DFT results

- PtCuAl₄ intermetallic (I422), (100) surface plane, film thickness 9.1 Å: LDA surface energy 1.6 J/m^2
- HfZrMo2C4 (C2/m), (010) surface, 7.9 Å film: PET-MAD-S 1.6 (machine-learned potential) surface energy 3.1 J/m^2
- Co₃Ni₂Si₁₀ (cobalt nickel silicide) (C2/m), (100) surface plane, film thickness 10.8 Å: LDA surface energy 2.2 J/m^2
- Pd2Au3 (C2/m), (100) surface, 12.1 Å film: rev-vdW-DF2 (remark: doubtful: it includes the strain energy of another functional's geometry) surface energy 1.6 J/m^2
- CoNiB2 (Amm2), (110) surface, 4.1 Å film: PBE (remark: doubtful: it includes the strain energy of another functional's geometry) surface energy 1.7 J/m^2
- rock-salt LiBr(001) surface (Fm3̄m), film thickness 10.8 Å: revPBE+D3(BJ) surface energy 0.4 J/m^2
- L10 NiFe (P4/mmm), (110) surface, 5.2 Å film: PBEsol surface energy 2.7 J/m^2
- SrCd₂As₂ (strontium cadmium arsenide) (P3̄m1), (101̄1) surface plane, film thickness 3.4 Å: PBE (remark: doubtful: it includes the strain energy of another functional's geometry) surface energy 0.4 J/m^2
- Ag₂CuSn intermetallic (P2₁/m), (010) surface plane, film thickness 4.5 Å: PET-MAD-S 1.6 (machine-learned potential) surface energy 0.8 J/m^2
- BaAgAs (barium silver arsenide) (P6₃/mmc), (112̄0) surface plane, film thickness 6.8 Å: PET-MAD-S 1.6 (machine-learned potential) surface energy 0.8 J/m^2
- HgZn₄S₅ (mercury zinc sulfide) (R3m), (112̄0) surface plane, film thickness 5.8 Å: PBEsol surface energy 0.5 J/m^2
- SnSiO4 (Pmn21), (100) surface, 4.4 Å film: PBEsol+D3(BJ) (remark: doubtful: it includes the strain energy of another functional's geometry) surface energy 2.1 J/m^2
- Rh₂Sn intermetallic (Pnma), (010) surface plane, film thickness 6.3 Å: revPBE (remark: doubtful: it includes the strain energy of another functional's geometry) surface energy 1.3 J/m^2
- CrB-type ZrNi(001) surface, film thickness 10.2 Å: LDA (remark: doubtful: it includes the strain energy of another functional's geometry) surface energy 2.2 J/m^2
- GeSiO₄(100) surface (Cmmm), film thickness 6.1 Å: PBE surface energy 0.7 J/m^2
- HfTaC₂ (hafnium tantalum carbide) (R3̄m), (112̄0) surface plane, film thickness 4.8 Å: LDA surface energy 4.1 J/m^2